First-principles data

B11 TiAu (space group P4/nmm, No. 129), +0.8% uniaxial strain along [001] / HISS / density of states within about 0.2 eV of the Fermi level: 0.347 states/eV per atom / mean Fermi velocity: 6.414 10⁵ m/s
VRh2Ga (space group Fm-3m) / MS-PBEl / density of states within about 0.2 eV of the Fermi level: 1.166 states/eV per atom / mean Fermi velocity: 1.687 10⁵ m/s / spin polarisation near the Fermi level: 83.29 % / largest spin moment on one atom: 1.346 μB
NiCu$_{2}$In$_{4}$ (space group R$\bar{3}$m, No. 166) / DFT (r2SCAN) / density of states within about 0.2 eV of the Fermi level: 0.415 states/eV per atom
YScZnNi (space group F$\bar{4}$3m, No. 216) / DFT (r2SCAN) / density of states within about 0.2 eV of the Fermi level: 0.624 states/eV per atom / mean Fermi velocity: 4.305 10⁵ m/s / Drude plasma energy (mean over directions): 4.177 eV / resistivity times mean free path, ρλ (mean over directions): 13.70 10⁻¹⁶ Ω m²
HfNb$_{2}$Pt (space group P4$_{2}$/mmc, No. 131) / DFT-PBEsol / density of states within about 0.2 eV of the Fermi level: 0.718 states/eV per atom / shear modulus (Hill average): 93.38 GPa / Young's modulus (Hill average): 242.7 GPa / elastic constant C11: 395.7 GPa / elastic constant C12: 125.8 GPa / elastic constant C13: 104.0 GPa
Ru$_{5}$Ni (space group P$\bar{6}$m2, No. 187), at 5 GPa / r²SCAN+rVV10 / density of states within about 0.2 eV of the Fermi level: 0.890 states/eV per atom
MgLa$_{2}$Y (space group P4mm, No. 99) / DFT-PBEsol / density of states within about 0.2 eV of the Fermi level: 1.253 states/eV per atom / mean Fermi velocity: 2.853 10⁵ m/s
palladium(II) selenide (space group P4$_{2}$/mmc, No. 131), at 3 GPa / DFT (r2SCAN) / density of states within about 0.2 eV of the Fermi level: 0.263 states/eV per atom / mean Fermi velocity: 2.538 10⁵ m/s
SrCa$_{2}$Tl$_{2}$As$_{4}$ (space group C2/m, No. 12) / DFT-PBEsol / density of states within about 0.2 eV of the Fermi level: 0.080 states/eV per atom
ordered Ca$_{0.5}$Sr$_{1.5}$Zn (space group P4mm, No. 99), on the lattice of BaSr3Zn2 / DFT-PBEsol / density of states within about 0.2 eV of the Fermi level: 0.837 states/eV per atom / Drude plasma energy (mean over directions): 3.619 eV / Drude plasma energy (in the basal plane): 3.647 eV / Drude plasma energy (along c): 3.563 eV / resistivity times mean free path, ρλ (mean over directions): 20.25 10⁻¹⁶ Ω m² / resistivity times mean free path, ρλ (in the basal plane): 19.28 10⁻¹⁶ Ω m²
CoNiB$_{2}$ (space group Amm2, No. 38), at 12 GPa / DFT (r2SCAN) / density of states within about 0.2 eV of the Fermi level: 0.461 states/eV per atom / mean Fermi velocity: 3.655 10⁵ m/s / Drude plasma energy (mean over directions): 5.160 eV / resistivity times mean free path, ρλ (mean over directions): 7.820 10⁻¹⁶ Ω m²
In$_{3}$AlNSb$_{3}$ (space group Amm2, No. 38), +3% shear strain between [010] and [001] / DFT (r2SCAN) / density of states within about 0.2 eV of the Fermi level: 0.207 states/eV per atom / energy relative to the unstrained cell: 1.991 meV/atom / shear stress: 0.776 GPa
Sc3GaO (space group Pm-3m), on the lattice of Sc3AlO / DFT (LDA) / density of states within about 0.2 eV of the Fermi level: 0.565 states/eV per atom
WTi2C3 (space group Cm) / DFT-PBEsol / density of states within about 0.2 eV of the Fermi level: 0.570 states/eV per atom / Drude plasma energy (mean over directions): 2.287 eV / resistivity times mean free path, ρλ (mean over directions): 20.42 10⁻¹⁶ Ω m²
Ti3Zn2NiInAl2 (space group Amm2) / hybrid DFT (HSE06) / density of states within about 0.2 eV of the Fermi level: 0.309 states/eV per atom
YZrB$_{4}$ (space group Immm, No. 71) / DFT (LDA) / density of states within about 0.2 eV of the Fermi level: 0.220 states/eV per atom
LiPdP (space group F-43m) / HSE12s / density of states within about 0.2 eV of the Fermi level: 0.432 states/eV per atom / mean Fermi velocity: 8.719 10⁵ m/s
Hf$_{3}$VN$_{4}$ (space group P$\bar{6}$m2, No. 187) / r²SCAN+SOC / density of states within about 0.2 eV of the Fermi level: 0.490 states/eV per atom
In2CoNiSb2 (space group R3m) / DFT (LDA) / density of states within about 0.2 eV of the Fermi level: 0.397 states/eV per atom
Ca$_{2}$RuN$_{2}$ (space group I4/mmm, No. 139) / DFT (r2SCAN) (remark: doubtful) / density of states within about 0.2 eV of the Fermi level: 0.403 states/eV per atom
LuScSe2 (space group R-3m) / DFT (r2SCAN) / density of states within about 0.2 eV of the Fermi level: 0.555 states/eV per atom / mean Fermi velocity: 6.206 10⁵ m/s / Drude plasma energy (mean over directions): 5.885 eV / Drude plasma energy (in the basal plane): 6.015 eV / Drude plasma energy (along c): 5.616 eV / resistivity times mean free path, ρλ (mean over directions): 10.69 10⁻¹⁶ Ω m²
Lu$_{4}$SnC$_{2}$As (space group P$\bar{6}$m2, No. 187) / DFT-PBEsol / density of states within about 0.2 eV of the Fermi level: 0.234 states/eV per atom / shear modulus (Hill average): 64.87 GPa / Young's modulus (Hill average): 159.1 GPa / elastic constant C11: 175.8 GPa / elastic constant C12: 57.77 GPa / elastic constant C13: 51.53 GPa
HfAuCuIn (space group F-43m), on the lattice of HfPdCuIn / HISS / density of states within about 0.2 eV of the Fermi level: 0.260 states/eV per atom / mean Fermi velocity: 9.004 10⁵ m/s
molybdenum monoarsenide (space group P$\bar{6}$m2, No. 187) / DFT (r2SCAN) / density of states within about 0.2 eV of the Fermi level: 0.429 states/eV per atom / mean Fermi velocity: 5.654 10⁵ m/s / Drude plasma energy (mean over directions): 4.968 eV / Drude plasma energy (in the basal plane): 4.692 eV / Drude plasma energy (along c): 5.479 eV / resistivity times mean free path, ρλ (mean over directions): 12.83 10⁻¹⁶ Ω m²